Simulation summary

Formula & Symmetry & System & Method & Remark & EA [eV] \\
\hline
zircon-type ScAsO4 & I4_1/amd, tetragonal & (110) face, film 9.5 angstroms in thickness & DFT-r2SCAN & - & 4.2 \\
GaAl2BN4 & I-4 & (100) surface, 10.6 Å film & PBEsol+D3 & doubtful: a missing or small moment may come from starting with too little spin, or none & 5.7 \\
HgGeSe & P2_1/m, monoclinic & (010) face, film 5.9 angstroms in thickness & HISS+SOC & - & 3.9 \\
YBiO4 & P2/c & (001) surface, 10.9 Å film & DFT (LDA) & - & 6.5 \\
IrNaK2H6 & Fm-3m, cubic & (110) face, film 5.7 angstroms in thickness & DFT-PBEsol & - & 1.7 \\
YbAuSb & P63mc & (10-10) surface, 8.1 Å film & DFT-r2SCAN & 4f levels left out & 4.2 \\
HfBa2S2Se2 & I4/mmm, tetragonal & (100) face, film 7.4 angstroms in thickness & DFT-PBEsol & - & 3.4 \\
KH2NiPO5 & Pmn21 & (100) surface, 8.3 Å film & DFT-HSE06 & - & 2.4 \\